| formula | space group | system | method | remark | intragranular κ_lat along the a axis (grain size 100 nm) [W m⁻¹ K⁻¹] | lattice thermal conductivity along the b axis within a single 100 nm grain [W m⁻¹ K⁻¹] | c-axis lattice thermal conductivity of a single 100 nm grain [W m⁻¹ K⁻¹] |
|---|---|---|---|---|---|---|---|
| tetragonal PdNa2H4 | #139 | at 300 K | DFT-r2SCAN | - | 3.6 | 3.6 | 2.7 |
| orthorhombic Pr2SiO4Te | - | at 600 K | DFT-r2SCAN | - | 1.4 | 1.5 | 1.1 |
| ZrTiO4 | P2/c | at 300 K | DFT-r2SCAN | - | 5.1 | 4.0 | 6.1 |
| Ba4TeS3 | Cmmm | at 300 K | r2SCAN+rVV10 | - | 1.8 | 1.5 | 1.9 |
| orthorhombic GaMgYS4 | #74 | at 600 K | DFT-r2SCAN | - | 2.1 | 2.1 | 1.8 |
| triclinic MoO2Te | #2 | at 600 K | r2SCAN+U | metallic, and in good metals electrons carry most of the heat; the lattice part leaves out scattering by electrons, so may be too high | 3.1 | 3.2 | 2.4 |
| monoclinic Ba2SrB2O6 | #12 | at 300 K | DFT-r2SCAN | - | 1.9 | 1.4 | 1.3 |
| LaRhIrO6 | P-31c | at 600 K | DFT-r2SCAN | - | 2.5 | 2.5 | 1.9 |
| hexagonal PdRb2F6 | #186 | at 300 K | DFT-r2SCAN | - | 0.72 | 0.72 | 0.58 |
| trigonal RuMgBiO6 | #163 | at 300 K | DFT-r2SCAN | - | 3.8 | 3.8 | 2.0 |
| monoclinic BiTeO4 | #5 | at 600 K | DFT-r2SCAN | - | 1.2 | 0.72 | 0.91 |
| BiPO4 | P21/m | at 300 K | DFT-r2SCAN | - | 2.3 | 2.1 | 3.0 |
| α-gallium oxyhydroxide | - | at 600 K | DFT-r2SCAN | - | 3.3 | 6.7 | 3.5 |
| triclinic Ga2NiTe4 | #1 | at 600 K | r2SCAN+rVV10 | - | 0.93 | 0.96 | 1.1 |
| Mg2AlCr3S8 | R-3m | at 300 K | DFT-r2SCAN | - | 8.5 | 8.5 | 7.6 |
| orthorhombic TiP2S6 | #43 | at 300 K | DFT-r2SCAN | - | 1.0 | 2.2 | 2.3 |
| tetragonal YbClF | #129 | at 600 K | DFT-r2SCAN | - | 1.4 | 1.4 | 0.67 |
| BaV2O2F8 | P-1 | at 300 K | r2SCAN+rVV10 | - | 1.3 | 1.6 | 1.3 |
| alpha-rubidium telluride | - | at 300 K | r2SCAN+rVV10 | - | 0.41 | 0.38 | 0.44 |
| tetragonal AlGaBaTe4 | #125 | at 300 K | r2SCAN+rVV10 | - | 1.0 | 1.0 | 1.6 |
| monoclinic BeP2 (beryllium diphosphide) | #14 | at 600 K | DFT-r2SCAN | - | 9.2 | 12 | 18 |
| monoclinic La3ONS2 | #12 | at 300 K | DFT-r2SCAN | - | 2.9 | 4.8 | 1.9 |
| monoclinic HgCu2SiTeS3 | #8 | at 300 K | DFT-r2SCAN | - | 0.78 | 0.71 | 0.61 |
| trigonal ZrBaTeO6 | #163 | at 300 K | DFT-r2SCAN | - | 3.7 | 3.7 | 2.0 |